Simulation summary

CsRbCaClI3 [Imm2] was studied in r2SCAN (remark: doubtful: the cell and its end members may not have kept one structure), where its ΔE_mix vs. Immm Cs₂CaClI₃ and Immm Rb₂CaClI₃ equals 0.679 meV atom⁻¹.